Calculated properties

When IrSbSe4 in C2/m is calculated with r2SCAN+rVV10, the total magnetic moment per atom is 0.00 μB per atom.
We ran r²SCAN on the (0001) surface of CrSi15N32 in R-3 and found that its specific surface energy is 3.73 J m⁻².
When CuGaTeS in Cc is calculated with HSE06, the theoretical minimum direct band gap is 1.69 eV and the theoretical band gap with SOC is 1.62 eV.
We ran r2SCAN+U on ZnNiMnO4 in Imma and found that its average volume per atom is 10.2 A^3/atom.
When TlPb3Se4 in Cmmm is calculated with r2SCAN+rVV10, the average volume per atom is 28.5 A^3/atom.
We ran r2SCAN+U, at the ground state's structure on Y(SeO3)F in P21/c and found that its estimated energy separation from the Ce³⁺ 5d state to the conduction band minimum is 0.34 eV.
When SnSi23 in Pm-3n is calculated with r²SCAN, the calculated density is 2.39 g/cm^3, the energy relative to competing phases is 150 meV/atom, the cohesion energy is 4.46 eV per atom and the N(EF) is 0.19 per eV per atom.
When LiNbO3-type zinc metatitanate is calculated with HSEsol, the theoretical minimum direct band gap is 4.64 eV, the calculated density is 5.38 g/cm^3 and the energy relative to competing phases is 40 meV/atom. Measurements on ZnTiO3 (R-3) find a band gap of 3.06 eV and a density of 5.16 g/cm³.
We ran r²SCAN on a (110)-oriented surface of Ca2ZrO4 in P4122 (remark: on (110), next to Ca and O) and found that its H2 dissociation barrier relative to the adsorbed molecule at the r2SCAN level is 0.26 eV, its Ea(H2(g) dissociative adsorption, r2SCAN) is 0.129 eV, its energy of dissociatively adsorbed H2 with adjacent fragments, using the r²SCAN functional is 0.04 eV and its DFT-r2SCAN transition-state energy for bond cleavage in H2 is 0.13 eV.
When a (112)-oriented surface of HfCuGe2 in P4/nmm is calculated with RPBE (remark: on (112), C next to Cu, O to Hf), the activation barrier Ea for CO2(ads) dissociation calculated with the RPBE functional is 0.44 eV, the RPBE activation energy for CO2 dissociation from the gas phase is 0.223 eV and the ETS for CO2 dissociation in RPBE is 0.22 eV.
When Sr7LaTi8O24 in Pm-3m (no spin) is calculated with r²SCAN, the calculated density is 5.27 g/cm^3, the cohesion energy is 6.52 eV per atom and the N(EF) is 0.182 per eV per atom.
We ran r²SCAN on Mg2HfZr2 in I4/mmm and found that its formation energy from the elements is -0.02 eV per atom.